DFT results

With r2SCAN-D4/SMD//B3LYP-D4, we obtain for the aqueous cleavage of the Ga-O bond of Ga(OH)F(H2O)-OGa(OH)2(H2O) (a cluster model of Ga2O3) by acid hydrolysis with H3O⁺ (3 further explicit waters, etchant at 1 mol/L, hydrolysis) (remark: this method missed its lab check; the change with temperature is unreliable; the metal has fewer neighbors than in many solids, so may react far more easily than its film; the metal may hold too few waters; ωB97M-V's barriers on metals are below measured ones; forms with a further bridge, which can be much lower, were left out) a log10 of the Eyring rate constant per bond (s⁻¹) at 80 °C and 1 M etchant of 7.1 and a log10 of the Eyring rate constant per bond (s⁻¹) at 160 °C and 1 M etchant of 7.0.
Calculations on the wet-etch step in which liquid water breaks the Si-C bond of Si(OH)3-CH2SiH3 (cluster model for SiC or SiCO) (2 further explicit waters, in pure water, direct path with no adduct) with PBE0-D3(BJ)/SMD//B3LYP-D4 (remark: this method missed its lab check; the change with temperature is unreliable) yield a decadic logarithm of the Eyring–Polanyi rate per bond in s⁻¹ at 80 °C in neat water of -15.6 and a decadic logarithm of the Eyring–Polanyi rate per bond in s⁻¹ at 160 °C in neat water of -12.1.
Calculations on acid hydrolysis of the Si–N bond in the silicon nitride cluster model Si(OH)3-NH2 by H3O⁺ in aqueous solution (6 further explicit waters, etchant at 1 mol/L, associative path) with ωB97M-V/C-PCM//B3LYP-D4 (remark: this method missed its lab check; the change with temperature is unreliable; ωB97M-V's Si-N barriers are far below those from measured etch rates) yield a log10 of the Eyring rate constant per bond (s⁻¹) at 80 °C and 1 M etchant of 9.1 and a log10 of the Eyring rate constant per bond (s⁻¹) at 160 °C and 1 M etchant of 8.8.
With LC-ωPBE-D3(BJ)/SMD//B3LYP-D4, we obtain for rupture of the silicon–carbon bond of the low-k organosilicate model compound SiF3-CH3 by the OH⁻ anion in an aqueous medium (2 further explicit waters, etchant at 1 mol/L, associative path) (remark: this method missed its lab check; the change with temperature is unreliable) a log10 of the Eyring rate constant per bond (s⁻¹) at 80 °C and 1 M etchant of -8.0.
Calculations on the aqueous cleavage of the Si-O bond of Si(CH3)-O at a corner of the cage Si4O6, whose other corners bear H (a cluster model of a low-k organosilicate) by HF (3 further explicit waters, etchant at 1 mol/L, associative path) with PBE0-D3(BJ)/SMD//B3LYP-D4 (remark: this method missed its lab check; the change with temperature is unreliable) yield a log10 of the Eyring rate constant per bond (s⁻¹) at 80 °C and 1 M etchant of 2.4.
Calculations on the oxidative attack of CH3C(O)OOH on the Ge–H bond of the SiGe model cluster Ge(SiH3)2(OH)-H in aqueous solution (3 further explicit waters, etchant at 1 mol/L, one-step oxidation) with LC-ωPBE-D3(BJ)/SMD//B3LYP-D4 (remark: this method missed its lab check; the change with temperature is unreliable; B3LYP-D4 and ωB97M-V disagree, so the saddle may be misplaced; ωB97M-V's barriers for Ge and SiGe are far above those from measured etch rates) yield a log10 of the Eyring rate constant per bond (s⁻¹) at 80 °C and 1 M etchant of -10.4.
With PBE0-D3(BJ)/SMD//B3LYP-D4, we obtain for Mo–O bond cleavage in MoO2(OH)-OMoO2OH (MoO3 cluster model) by two HF molecules in aqueous solution (3 further explicit waters, etchant at 1 mol/L, its parts already together, a path on which the metal first binds the new group) (remark: this method missed its lab check; the change with temperature is unreliable; the metal has fewer neighbors than in many solids, so may react far more easily than its film; the metal may hold too few waters; ωB97M-V's barriers on metals are below measured ones; forms with a further bridge, which can be much lower, were left out) a log₁₀(k_TST/s⁻¹) per bond (80 °C, [preassociated etchant] = 1 M) of 6.9.
Calculations on aqueous Si-N bond scission in SiF3-N(SiH3)2 (a cluster representing silicon nitride) by H3PO4 in the presence of H3O⁺ (3 further explicit waters, etchant at 1 mol/L, its parts already together, associative path) with ωB97M-V/C-PCM//B3LYP-D4 (remark: this method missed its lab check; the change with temperature is unreliable; ωB97M-V's Si-N barriers are far below those from measured etch rates) yield a log₁₀(k_TST/s⁻¹) per bond (80 °C, [preassociated etchant] = 1 M) of 5.0 and a log₁₀(k_TST/s⁻¹) per bond (160 °C, [preassociated etchant] = 1 M) of 4.6.
With ωB97M-V/C-PCM//B3LYP-D4, we obtain for the aqueous reaction Si(NH2)3-NHSiH3 + HF2⁻ (Si–N scission, SiN_x cluster model) (3 further explicit waters, etchant at 1 mol/L, associative path) (remark: this method missed its lab check; the change with temperature is unreliable; probably overstates the barrier, as another protonated group would leave first; ωB97M-V's Si-N barriers are far below those from measured etch rates) a log10 of the Eyring rate constant per bond (s⁻¹) at 80 °C and 1 M etchant of 2.6.
With r2SCAN-D4/SMD//B3LYP-D4, we obtain for the aqueous cleavage of the B-O bond of B(OH)2-OSi(OH)3 (a cluster model of borosilicate glass) by two HF (3 further explicit waters, etchant at 1 mol/L, its parts already together, associative path) (remark: this method missed its lab check; the change with temperature is unreliable) a log₁₀(k_TST/s⁻¹) per bond (80 °C, [preassociated etchant] = 1 M) of 5.5.
Calculations on W–O bond scission in aqueous WO2(OH)-OWO2OH, a molecular model of WO3, by H2O with the aid of NH3 (3 further explicit waters, etchant at 1 mol/L, hydrolysis) with PBE0-D3(BJ)/SMD//B3LYP-D4 (remark: this method missed its lab check; the change with temperature is unreliable; the metal has fewer neighbors than in many solids, so may react far more easily than its film; the metal may hold too few waters; ωB97M-V's barriers on metals are below measured ones; forms with a further bridge, which can be much lower, were left out) yield a log10 of the Eyring rate constant per bond (s⁻¹) at 80 °C and 1 M etchant of 7.3.
Calculations on the rupture of the Si–N bond of Si(NH2)3-NHSiH3 (a molecular model of silicon nitride) by the HF2⁻ anion together with the NH4⁺ cation in water (3 further explicit waters, etchant at 1 mol/L, its parts already together, associative path) with PBE0-D3(BJ)/SMD//B3LYP-D4 (remark: this method missed its lab check; the change with temperature is unreliable; probably overstates the barrier, as another protonated group would leave first; ωB97M-V's Si-N barriers are far below those from measured etch rates) yield a log₁₀(k_TST/s⁻¹) per bond (80 °C, [preassociated etchant] = 1 M) of 7.0.
With ωB97M-V/C-PCM//B3LYP-D4, we obtain for the aqueous cleavage of the Si-O bond of SiF3-OSi(OH)2F (a cluster model of SiO2) by HF with H3O⁺ (3 further explicit waters, etchant at 1 mol/L, its parts already together, associative path) (remark: this method missed its lab check; the change with temperature is unreliable) a log₁₀(k_TST/s⁻¹) per bond (80 °C, [preassociated etchant] = 1 M) of 1.7.
With ωB97M-V/C-PCM//B3LYP-D4, we obtain for SiGe etching by aqueous OH⁻ plus N(CH3)4⁺ (cluster Ge(SiH3)(OH)2-SiH3, Ge-Si bond broken) (3 further explicit waters, etchant at 1 mol/L, its parts already together, associative path) (remark: this method missed its lab check; the change with temperature is unreliable; ωB97M-V's barriers for Ge and SiGe are far above those from measured etch rates) a log₁₀(k_TST/s⁻¹) per bond (80 °C, [preassociated etchant] = 1 M) of 2.7.
With LC-ωPBE-D3(BJ)/SMD//B3LYP-D4, we obtain for Si–O bond cleavage in SiH2(OSiH3)–OSiH3 (HSQ cluster model) by H3PO4 in aqueous solution (3 further explicit waters, etchant at 1 mol/L, associative path) (remark: this method missed its lab check; the change with temperature is unreliable) a log10 of the Eyring rate constant per bond (s⁻¹) at 80 °C and 1 M etchant of 1.2 and a log10 of the Eyring rate constant per bond (s⁻¹) at 160 °C and 1 M etchant of 1.4.
Calculations on F⁻-induced Si–O bond scission in the SiO2 model cluster Si(OH)3-OSi(OH)3 in water (1 further explicit water, etchant at 1 mol/L, associative path) with r2SCAN-D4/SMD//B3LYP-D4 (remark: this method missed its lab check; the change with temperature is unreliable; with so few waters the separated reactants lie too high, so the etchant seems too reactive) yield a log10 of the Eyring rate constant per bond (s⁻¹) at 80 °C and 1 M etchant of 5.4.
Calculations on the aqueous cleavage of the Si-B bond of SiH2(OH)-BH3⁻ (a cluster model of boron-doped silicon) by water (3 further explicit waters, in pure water, direct path with no adduct) with ωB97M-V/C-PCM//B3LYP-D4 (remark: this method missed its lab check; the change with temperature is unreliable) yield a decadic logarithm of the Eyring–Polanyi rate per bond in s⁻¹ at 80 °C in neat water of -9.7 and a decadic logarithm of the Eyring–Polanyi rate per bond in s⁻¹ at 160 °C in neat water of -7.0.
With ωB97M-V/C-PCM//B3LYP-D4, we obtain for the Si–N bond-breaking reaction of Si(NH2)3-NH2 (a cluster representing silicon nitride) with HF and HCl in water (3 further explicit waters, etchant at 1 mol/L, its parts already together, associative path) (remark: this method missed its lab check; the change with temperature is unreliable; ωB97M-V's Si-N barriers are far below those from measured etch rates) a log₁₀(k_TST/s⁻¹) per bond (80 °C, [preassociated etchant] = 1 M) of 7.3.
With ωB97M-V/C-PCM//B3LYP-D4, we obtain for the aqueous cleavage of the Si-Si bond of SiH2(SiH3)-SiH3 (a cluster model of silicon) by HCl (3 further explicit waters, etchant at 1 mol/L, its parts already together, direct path with no adduct) (remark: this method missed its lab check; the change with temperature is unreliable) a log₁₀(k_TST/s⁻¹) per bond (80 °C, [preassociated etchant] = 1 M) of -7.5.
Calculations on the aqueous reaction Si(NH2)2F-NHSiH3 + OH⁻ (Si–N scission, SiN_x cluster model) (2 further explicit waters, etchant at 1 mol/L, associative path) with PBE0-D3(BJ)/SMD//B3LYP-D4 (remark: this method missed its lab check; the change with temperature is unreliable; ωB97M-V's Si-N barriers are far below those from measured etch rates) yield a log10 of the Eyring rate constant per bond (s⁻¹) at 80 °C and 1 M etchant of 3.4.
With PBE0-D3(BJ)/SMD//B3LYP-D4, we obtain for the aqueous cleavage of the Sn-O bond of Sn(OH)3-OIn(OH)2(H2O) (a cluster model of an oxide of In, Ga, Zn or Sn, such as IGZO or ITO) by H3PO4 (3 further explicit waters, etchant at 1 mol/L, a path on which the metal first binds the new group) (remark: this method missed its lab check; the change with temperature is unreliable; the metal has fewer neighbors than in many solids, so may react far more easily than its film; the metal may hold too few waters; ωB97M-V's barriers on metals are below measured ones; forms with a further bridge, which can be much lower, were left out) a log10 of the Eyring rate constant per bond (s⁻¹) at 80 °C and 1 M etchant of 3.3 and a log10 of the Eyring rate constant per bond (s⁻¹) at 160 °C and 1 M etchant of 5.1.
With r2SCAN-D4/SMD//B3LYP-D4, we obtain for low-k OSG Si-O scission by HF with HCl (aqueous, cluster model Si(OSiH3)2(CH3)-OSiH3) (3 further explicit waters, etchant at 1 mol/L, its parts already together, associative path) (remark: this method missed its lab check; the change with temperature is unreliable) a log₁₀(k_TST/s⁻¹) per bond (80 °C, [preassociated etchant] = 1 M) of 0.0.
With ωB97M-V/C-PCM//B3LYP-D4, we obtain for Si-N bond breaking by acid hydrolysis (H3O⁺, aqueous) in the Si(NH2)3-NHSi(CH3)3 cluster model of SiCN (3 further explicit waters, etchant at 1 mol/L, associative path) (remark: this method missed its lab check; the change with temperature is unreliable; probably overstates the barrier, as another protonated group would leave first; ωB97M-V's Si-N barriers are far below those from measured etch rates) a log10 of the Eyring rate constant per bond (s⁻¹) at 80 °C and 1 M etchant of 4.9 and a log10 of the Eyring rate constant per bond (s⁻¹) at 160 °C and 1 M etchant of 6.2.
Calculations on Si–Si bond cleavage in the SiGeSn cluster model Si(SiH3)(SnH3)(OH)-SiH3 by HF2⁻ in aqueous solution (3 further explicit waters, etchant at 1 mol/L, associative path) with ωB97M-V/C-PCM//B3LYP-D4 (remark: this method missed its lab check; the change with temperature is unreliable; B3LYP-D4 and ωB97M-V disagree, so the saddle may be misplaced) yield a log10 of the Eyring rate constant per bond (s⁻¹) at 80 °C and 1 M etchant of -2.7.